Computed values

At the LAK on r2SCAN geometries level, an O atom (bonded to 1 In, 1 Ga and 2 Zn at 1.86 to 2.19 Å) in amorphous InGaZnO4 (defect-free, quenched sample 2) (remark: such values missed their lab check; a learned potential made the glass) shows a quadrupole coupling C_Q of ¹⁷O of 4.56 MHz.